DFT results

- Zr$_{3}$PdNi$_{3}$Bi$_{4}$ (Pm, no. 6): hybrid DFT (HSE06) (remark: doubtful: it includes the strain energy of another functional's geometry) formation energy from the elements -0.45 eV per atom